DFT results

formula & method & remark & valence offset (film less substrate) [eV] & conduction offset (film less substrate) [eV] \\
\hline
Ba$_{2}$ZnN$_{2}$(110)/trigonal SiO$_{2}$(10-10) & r2SCAN+rVV10 with HSE06 band edges & - & 3.44 & -3.24 \\
BaO(100)/NaCl(100) & r2SCAN+rVV10 with HSE06 band edges & - & 2.09 & -1.37 \\
hexagonal MoTe$_{2}$(0001)/ZnF$_{2}$(100) & r2SCAN+rVV10 with HSE06 band edges & - & 4.97 & 0.0286 \\
SrMg2As2(0001) (P-3m1) covered by Cu2ZnGeS4(001) (I-42m) & r2SCAN+rVV10 with HSE06 band edges & - & -0.640 & -0.836 \\
CdZnTe$_{2}$(100) [zincblende (110)]/InAs(110) & r2SCAN+rVV10 with HSE06 band edges & - & -0.0948 & 1.14 \\
ScAl$_{3}$N$_{4}$(010) [wurtzite (11-20)]/Si(111) & r2SCAN+rVV10 with HSE06 band edges & - & -2.59 & 1.34 \\
P-3m1 SrMg2As2(0001) on F-43m GaAs(110) & r2SCAN+rVV10 with HSE06 band edges & - & -0.565 & -0.0123 \\
GeAsSe(001)/ferroelectric orthorhombic ZrO$_{2}$(100), coincidence cell 2 & r2SCAN+rVV10 with HSE06 band edges & - & 1.71 & -1.52 \\
F-43m InAs(110) on P63/mmc BaAgP(10-10), fit 2 & r2SCAN+rVV10 with HSE06 band edges & - & -0.765 & -1.21 \\
P-3m1 MgBr2(0001) on I4/mmm Tb2O2Te(101) & r2SCAN+rVV10 with HSE06 band edges & 4f levels left out & -4.91 & -1.22 \\
VFeSb(100)/CoO(100) & r2SCAN+rVV10 with HSE06 band edges & - & 0.334 & -1.83 \\
HfO$_{2}$(010) (Pbca)/SiO$_{2}$(001) (P4$_{1}$2$_{1}$2), coincidence cell 2 & r2SCAN+rVV10 with HSE06 band edges & - & 0.770 & -0.776 \\
BaF$_{2}$(111)/Si(110), coincidence cell 2 & r2SCAN+rVV10 with HSE06 band edges & - & -5.84 & 1.88 \\
Bi$_{2}$Te$_{2}$S(0001)/GeS(001), coincidence cell 2 & r2SCAN+rVV10 with HSE06 band edges & - & -0.289 & -1.74 \\
GaF$_{3}$(11-20)/monoclinic ZrO$_{2}$(110) & r2SCAN+rVV10 with HSE06 band edges & - & -2.97 & -0.409 \\
Fddd Ag2SO4(011) on Fd-3m ZnGa2O4(110) & r2SCAN+rVV10 with HSE06 band edges & - & 1.19 & -0.0669 \\
trigonal GeO$_{2}$(10-10)/LaBO$_{3}$(100), coincidence cell 2 & r2SCAN+rVV10 with HSE06 band edges & - & -1.70 & -3.00 \\
CdTe(110)/HgI$_{2}$(001) & r2SCAN+rVV10 with HSE06 band edges & - & 0.946 & 0.468 \\
MoSe$_{2}$(0001)/RbYS$_{2}$(10-14) & r2SCAN+rVV10 with HSE06 band edges & - & 0.111 & -1.71 \\
SiS$_{2}$(010)/Ba$_{2}$ZnO$_{3}$(001) & r2SCAN+rVV10 with HSE06 band edges & - & -1.48 & -2.07 \\
F-43m ZnSe(100) on I41/a SrZnF4(001) & r2SCAN+rVV10 with HSE06 band edges & - & 5.63 & 0.317 \\
PrOCl(001)/SnO$_{2}$(110) & r2SCAN+rVV10 with HSE06 band edges & 4f levels left out & 0.346 & 3.39 \\
Na$_{3}$OCl(110)/ZnTe(110) & r2SCAN+rVV10 with HSE06 band edges & - & -2.08 & -0.454 \\
MgO(100)/YNiSb(100) & r2SCAN+rVV10 with HSE06 band edges & - & -3.88 & 2.41 \\